Calculated properties

| Formula | Space group | Method | Surface energy σ [J/m2] |
|---|---|---|---|
| FeNi6B3(0001) surface | #186 | PBEsol | 2.6 |